Calculated properties

crystal  space group  system  method  result
Bi2 S3  -  2D sheet  GGA-PBEsol  ionisation energy 5.88 eV
Au1 Eu2 Pt1  Fm-3m  -  GGA-PBEsol  average v<sub>F</sub> 2.227 10⁵ m/s; largest local spin magnetic moment μ<sub>spin</sub> 6.513 Bohr magnetons
Ga1 O3 Ti1  R-3  -  GGA-PBEsol  crystallographic density D<sub>x</sub> 5.435 g/cm³; average nearest-neighbor distance ⟨d<sub>NN</sub>⟩ 1.942 angstrom; lattice parameter a 5.000 angstrom; lattice parameter c 14.02 angstrom; average Ti-site bond length (6 nearest neighbors) 2.038 angstrom
C1 N3 Nb3 Ta1  Pmm2  ε_[001] = -1%, uniaxial  GGA-PBEsol  V/N 10.7 A^3/atom
Mo1 Se4 W1  P-6m2  -1.5% biaxial strain parallel to (0001)  PET-MAD-S 1.6+D3(BJ) (machine-learned potential)  strain energy 6.152 meV atom⁻¹; average in-plane stress (σ<sub>xx</sub> + σ<sub>yy</sub>)/2 (tensile > 0) -3.233 GPa
RuCo  P3m1  -2% biaxial strain in the (0001) plane  r²SCAN  average DOS within approximately ±0.2 eV of the Fermi level 0.997 states/eV per atom; spin polarization P close to the Fermi level -7.47 %; largest local spin magnetic moment μ<sub>spin</sub> 1.903 Bohr magnetons
Ge3 Si1 Zr4  Pmm2  -  GGA-PBE  average DOS within approximately ±0.2 eV of the Fermi level 0.349 states/eV per atom
As1 In1 N1 V1  P3m1  -  r²SCAN  V/N 18.3 A^3/atom
Br1 I3 Sn2  P3m1  -  SevenNet-l3i5+D3(BJ) (machine-learned potential)  V/N 38.6 A^3/atom
CoAuSn8  C222  -  GGA-PBEsol  V/N 23.6 A^3/atom
Ge7 Si1  P3m1  -  r²SCAN  computed bandgap 0.21 eV
Bi1 Mn1 Pd2  Pmma  -  GGA-PBE  net magnetization 0.00 μ_B/atom